## rhombohedral Ga$_2$Al$_2$Ge$_3$SiSe$_4$(0001) surface (R3m), against: TiO2
r2SCAN+rVV10 results
IE (semilocal DFT): 5.01 eV
electron affinity (semilocal DFT): 4.05 eV

## tetragonal CsAl$_2$SbTe$_2$(001) surface (P$\bar{4}$m2)
r2SCAN+rVV10 results
IE (semilocal DFT): 1.80 eV
electron affinity (semilocal DFT): 0.39 eV

## orthorhombic Li$_3$Ba$_3$Lu$_2$BiO$_9$(110) surface (C222$_1$)
r²SCAN results
IE (semilocal DFT): 3.18 eV
electron affinity (semilocal DFT): 0.30 eV

## monoclinic Ge$_3$Mo$_2$O$_{12}$(100) surface (P2$_1$/c)
r2SCAN+rVV10 results
IE (semilocal DFT): 8.03 eV
electron affinity (semilocal DFT): 6.68 eV

## MgNiO3 (R-3), (0001) surface
r2SCAN+rVV10 results
IE (semilocal DFT): 8.17 eV
electron affinity (semilocal DFT): 6.54 eV

## tetragonal GeMoO$_5$(001) surface (P4/n)
r2SCAN+rVV10 results
IE (semilocal DFT): 9.00 eV
electron affinity (semilocal DFT): 6.19 eV

## Cs2AgScF6 (Fm-3m), (110) surface, against: InP
r2SCAN+rVV10 results
remark: about 1.6 eV less on a face of like energy
IE (semilocal DFT): 6.30 eV
electron affinity (semilocal DFT): 2.09 eV

## orthorhombic InO(OH) (indium oxyhydroxide) (Pmn2$_1$), (010) face
r2SCAN+rVV10 results
remark: about 1.2 eV more on a face of like energy
IE (semilocal DFT): 5.56 eV
electron affinity (semilocal DFT): 2.88 eV

## tetragonal Ra$_2$Ba$_2$O(O$_2$)$_3$(001) surface (P4/nmm)
r²SCAN results
IE (semilocal DFT): 3.66 eV
electron affinity (semilocal DFT): 1.53 eV

## orthorhombic Mg$_3$WN$_4$(010) surface (Pmn2$_1$)
r2SCAN+rVV10 results
remark: about 1.5 eV less on a face of like energy
IE (semilocal DFT): 6.33 eV
electron affinity (semilocal DFT): 2.64 eV

## rhombohedral Sr$_2$NF (strontium nitride fluoride) (R$\bar{3}$m), (10$\bar{1}$4) face
r2SCAN+rVV10 results
remark: about 0.6 eV more on a face of like energy
IE (semilocal DFT): 2.64 eV
electron affinity (semilocal DFT): 0.71 eV

## calcium ferrite-type MgAl2O4 (Pnma), (001) surface, against: GaN
r²SCAN results
IE (semilocal DFT): 7.68 eV
electron affinity (semilocal DFT): 1.40 eV